| Compound | Case | Functional | Remark | Mean energy of the minority-spin Ga s level in the conduction band (above the valence band edge) [eV] | Bottom of the minority-spin Ga s level in the conduction band (above the valence band edge) [eV] | Top of the minority-spin Ga s level in the conduction band (above the valence band edge) [eV] | Filling of the minority-spin Ga s level in the conduction band [%] | Share on Ga of the minority-spin Ga s level in the conduction band [%] |
|---|---|---|---|---|---|---|---|---|
| heavily gallium-doped ZnSe (F-43m, 1.4×10²¹ dopant atoms/cm³ on 6.25% of the zinc sites) | periodic neutral impurities, r2SCAN lattice of the undoped host, spin-orbit coupling neglected | TASK on r2SCAN geometries | not checked against measurements; its carriers are neither clearly free nor bound | 3.23 | 3.06 | 3.31 | 0.0 | 39 |